DFT results

crystal, system, theory, remark, result
(101)-oriented α-cristobalite SiO2 with surface concentrations of 2.4 × 10¹⁴ OSi(CH3)3/cm² and 2.4 × 10¹⁴ OH/cm², "C atom (in a molecule with no bond to the surface; bonded to N and 3 C; one of 2 alike) of intact adsorbed W(NtBu)2(NMe2)2, surface coverage 0.61 nm⁻²", PBEsol ΔSCF on r2SCAN+rVV10 geometries, not checked against measurements; one of several forms of this termination, core-level C 1s binding-energy shift (relative to C bonded to N and 3 C in gaseous W(NtBu)2(NMe2)2) -0.61 eV
"Ru(0001), with a quarter layer of O in hcp hollows (2×2)", "C atom (bonded to H and 2 C, and to Ru of the surface; one of 4 alike) of intact adsorbed benzaldehyde, coverage 0.99 per nm²", r2SCAN ΔSCF on r2SCAN+rVV10 geometries, not checked against measurements; a bond of the surface opens, "core-level C 1s binding-energy shift (relative to C bonded to H and 2 C in gaseous benzaldehyde, a mean over 4 such atoms, after adding the adsorbate-free surface's work function) -1.60 eV; initial-state part of the C 1s shift (relative to C bonded to H and 2 C in gaseous benzaldehyde, a mean over 4 such atoms, after adding the adsorbate-free surface's work function) 1.14 eV; final-state (screening) part of the C 1s shift (relative to C bonded to H and 2 C in gaseous benzaldehyde, a mean over 4 such atoms, after adding the adsorbate-free surface's work function) -2.74 eV"
Mo(110) surface with a 1/2 ML (2×1) oxygen overlayer in threefold sites, "C atom (in C8H21N2Si; bonded to 3 H and C; one of 4 alike) of reacted SiH2(NEt2)2 (split into C8H21N2Si (on O) and H (on Mo)), surface coverage 0.55 nm⁻²", r2SCAN ΔSCF on r2SCAN+rVV10 geometries, not checked against measurements; other products may be lower; the hole is probably overscreened in this small cell, "core-level C 1s binding-energy shift (relative to C bonded to 3 H and C in gaseous SiH2(NEt2)2, after adding the adsorbate-free surface's work function) -0.10 eV; final-state (screening) part of the C 1s shift (relative to C bonded to 3 H and C in gaseous SiH2(NEt2)2, after adding the adsorbate-free surface's work function) -1.02 eV"
SiO2/4H-SiC stack with (0001) and (000-1) interfaces, C atom (bonded to 4 Si at 1.86 to 1.90 Å; 3.2 Å from the defect's centre; 0.7 Å into the 4H-SiC from the interface at the C face (000-1) of 4H-SiC) at Si on C's site (charge 0; 0.4 Å into the 4H-SiC from the interface at the C face (000-1) of 4H-SiC) in a stack, HSE06 ΔSCF, atoms' shifts narrowly missed their lab check; one small model of the interface, ΔBE(C 1s) vs. the interior average of defect-free 4H-SiC 0.09 eV
"hydroxylated m-HfO2(-111) surface with terminal OH, bridging OH and H2O coverages of 2.3, 2.3 and 2.3 nm⁻²", "C atom (in C5H5Mg; bonded to H, 2 C and Mg; one of 5 alike) of the adsorbed product of the step O-H* + MgCp2 → O-Mg(C5H5)* + CpH, surface coverage 0.76 nm⁻²", HSE06 ΔSCF on r2SCAN+rVV10 geometries, not checked against measurements; the product may have lower forms, "C 1s XPS chemical shift vs. C bonded to H, 2 C and Mg in gaseous Cp2Mg -1.11 eV"
clean m-ZrO2(-111), "C atom (bonded to H and 2 C, and to Zr of the surface; one of 3 alike) of intact adsorbed MgCp2, surface coverage 0.75 nm⁻²", r2SCAN ΔSCF on r2SCAN+rVV10 geometries, "not checked against measurements; partly dissociated, with a bond stretched by over 18%", "C 1s XPS chemical shift vs. C bonded to H, 2 C and Mg in gaseous Cp2Mg -1.02 eV; initial-state effect on the C 1s BE shift relative to the C atom bonded to H, 2 C and Mg in MgCp2 vapor 0.36 eV; core-hole screening (final-state) term of the C 1s shift relative to C bonded to H, 2 C and Mg in gaseous bis(cyclopentadienyl)magnesium -1.38 eV"
"Si(100)-(2×1), with one NH2 and one H on each dimer, and every NH2 on the same side of the row", "C atom (bonded to 3 H and Al; one of 2 alike) of intact adsorbed AlMe2(OiPr), coverage 0.85 per nm²", r2SCAN ΔSCF on r2SCAN+rVV10 geometries, not checked against measurements, ΔE_B(C 1s) relative to gaseous Me2AlOiPr (reference C bound to 3 H and Al) -2.23 eV; initial-state part of the C 1s shift (relative to C bonded to 3 H and Al in gaseous AlMe2(OiPr)) -1.12 eV; ΔE_FS(C 1s) relative to C bonded to 3 H and Al in gaseous AlMe2(OiPr) -1.11 eV
"Si0.5Ge0.5(100)-(2×1), with one H on each dimer atom", "C atom (in C4H10AlO; bonded to H, O and 2 C) of the adsorbed product of the step Si-H* + AlMe2(OiPr) → Si-AlMe(OiPr)* + CH4, coverage 0.82 per nm²", PBEsol ΔSCF on r2SCAN+rVV10 geometries, not checked against measurements; one random arrangement of the alloy; the product may have lower forms, "shift in carbon 1s binding energy from that of carbon bonded to H, O and 2 C in an isolated AlMe2(OiPr) molecule -1.09 eV"
amorphous Al2O3 with 7.2 OH per nm², "C atom (bonded to 3 H and N; one of 6 alike) of intact adsorbed SiH(NMe2)3, coverage 0.90 per nm²", r2SCAN ΔSCF on r2SCAN+rVV10 geometries, "not checked against measurements; one small patch, and a learned potential made the glass; the surface is metastable, as it has a lower form", C 1s binding energy shift with respect to C bound to 3 H and one N in gaseous tris(dimethylamino)silane 0.19 eV
4H-SiC slab with a bare (11-20) face, "C atom (bonded to 3 H and N; the lower in binding energy of 2 such) of intact adsorbed SiMe3(NMe2), surface coverage 0.93 nm⁻²", PBEsol ΔSCF on r2SCAN+rVV10 geometries, "not checked against measurements; at best metastable, as a reacted form is lower", C 1s core-level shift (CLS) from the C site with 3 H and one N as nearest neighbors in an isolated DMATMS molecule -0.35 eV
pristine copper (111) substrate, "C atom (in C6H5CoO; bonded to O and Co, and to Cu of the surface) of the adsorbed product of the step CoCp(CO)2 → Co(C5H5)(CO)* + CO*, surface coverage 1.14 nm⁻²", RPBE ΔSCF on r2SCAN+rVV10 geometries, not checked against measurements; not fully relaxed in its magnetic state; the product may have lower forms, vacuum-referenced C 1s binding-energy shift ΔE_b (adsorbate-free work function φ added) from C attached to O and Co in gaseous (η⁵-C₅H₅)Co(CO)₂ -2.33 eV
bare anatase TiO2(101), "C atom (in C2H6N; bonded to 3 H and N; one of 4 alike) of the adsorbed product of the step Hf(NMe2)3* → Hf(NMe2)2* + NMe2* (earlier: Hf(NMe2)4 dissociates at its bond to NMe2), coverage 0.86 per nm²", HSE06 ΔSCF on r2SCAN+rVV10 geometries, not checked against measurements; the product may have lower forms, "carbon 1s core-electron binding-energy shift relative to C bonded to 3 H and N in gaseous Hf(NMe2)4, averaged over 8 such atoms -0.36 eV"
"clean, distorted cubic TaN(100) surface", "C atom (in CH3; bonded to 3 H, and to Ta of the surface) of reacted CH3F (split into CH3 (on Ta) and F (on Ta)), surface coverage 0.65 nm⁻²", RPBE ΔSCF on r2SCAN+rVV10 geometries, "not checked against measurements; the thin slab distorts; the surface is metastable, as it has a lower form; the slab is probably too thin, so it may be 0.4 eV off; other products may be lower", ΔBE(C 1s) vs. C bonded to 3 H and F in CH3F(g) (adsorbate-free surface work function added) -7.13 eV
"(111) facet of In2O3 in the bixbyite structure, hydroxylated to 3.4 bridging OH per nm²", "C atom (in C9H17N2Zr; bonded to 3 H and N; 0.9 Å above the adsorbate-free surface's top heavy atom) of the adsorbed product of the step O-H* + ZrCp(NMe2)3 → O-Zr(C5H5)(NMe2)2* + HNMe2, surface coverage 0.56 nm⁻²", PBEsol ΔSCF on r2SCAN+rVV10 geometries, not checked against measurements; the product may have lower forms, "C 1s XPS peak shift on the binding-energy scale, referenced to the C site bonded to 3 H and N in the gas-phase ZrCp(NMe2)3 precursor -0.57 eV"